Q: What does r²SCAN give for Pt on Si's site with added H near the interface of SiO2 on Si0.75Ge0.25(001) strained to Si (d_int = 3.4 Å (in Si0.75Ge0.25, from interface #1)) (remark: one site in one model; not checked against measurements)?
A: The energy gained by binding H, relative to interstitial H 8.3 Å into Si0.75Ge0.25, for EF at the Si0.75Ge0.25 valence-band edge is 1.26 eV, the binding energy of H (positive for bound) referenced to the H interstitial 8.3 Å deep in Si0.75Ge0.25, EF at midgap of Si0.75Ge0.25 is 1.68 eV and the H binding energy, interstitial reference 8.3 Å into the Si0.75Ge0.25 (positive = bound), n-type limit with EF at the Si0.75Ge0.25 CBM is 1.49 eV.

Q: What does HSE06 give for C on Si's site with added H near the interface of pseudomorphic Si0.75Ge0.25 on Si(001) (d_int = 3.4 Å (in Si0.75Ge0.25, from interface #1)) (remark: one site in one model; not checked against measurements)?
A: The energy gained by binding H, relative to interstitial H 8.3 Å into Si0.75Ge0.25, for EF at the Si0.75Ge0.25 valence-band edge is 0.54 eV, the binding energy of H (positive for bound) referenced to the H interstitial 8.3 Å deep in Si0.75Ge0.25, EF at midgap of Si0.75Ge0.25 is 0.99 eV and the H binding energy, interstitial reference 8.3 Å into the Si0.75Ge0.25 (positive = bound), n-type limit with EF at the Si0.75Ge0.25 CBM is 0.68 eV.